Calculated properties

diamond-cubic Ge (space group Fd-3m), S_{Ge}-S_{Ge} pair, at the measured lattice, charge +2, atom: S with 3 Ge at 2.38 to 2.39 Å, part of the defect by HSE06 ΔSCF on r2SCAN geometries (remark: such values missed their lab check, which had only other elements; one k-point can split like atoms by about 0.3 eV) -> S 2p binding energy minus that of sulfur substituting for germanium in charge state 0 0.55 eV
HfO2 (amorphous) on MoS2 (monolayer), S atom (bonded to 3 Mo at 2.39 to 2.40 Å; 2.9 Å from the defect's centre; 1.5 Å into the monolayer MoS2 from the interface) at an O vacancy (charge +2; 1.1 Å into the amorphous HfO2 from the interface) in a stack by PBEsol ΔSCF on HSE06+D3(BJ) geometries (remark: atoms' shifts narrowly missed their lab check; one small model of the interface; the defect has rebonded away from its first site) -> ΔE_B(S 2p) relative to the mean defect-free monolayer MoS2 line 0.15 eV, initial-state part of the S 2p shift (relative to the mean line inside the monolayer MoS2 without the defect) 0.18 eV, final-state (screening) part of the S 2p shift (relative to the mean line inside the monolayer MoS2 without the defect) -0.03 eV
BN (space group F-43m), S_{N}-Be_{B} pair, charge 0, atom: S with 3 B at 1.77 Å and 1 Be at 1.85 Å, part of the defect by PBEsol ΔSCF on r2SCAN geometries (remark: such values missed their lab check, which had only other elements) -> S 2p binding energy minus that of sulfur substituting for nitrogen in charge state +1 -1.43 eV
CuAu-type In0.5Ga0.5As, H_{i}-S_{As} pair, In and Ga in alternate (001) planes (the real alloy is mostly random), charge 0, atom: S with 1 Ga at 2.36 Å and 2 In at 2.57 Å, part of the defect by PBEsol ΔSCF on r2SCAN geometries (remark: such values missed their lab check, which had only other elements; one k-point can split like atoms by about 0.3 eV) -> S 2p binding energy minus that of sulfur substituting for arsenic in charge state +1 -0.67 eV
zinc-blende ZnS, H_{i}-H_{i} pair, charge 0, atom: S with 4 Zn at 2.32 to 2.37 Å, 2.8 Å from the defect by PBEsol ΔSCF on r2SCAN geometries (remark: such values missed their lab check, which had only other elements) -> S 2p core-level binding energy shift from the defect-free crystal -0.09 eV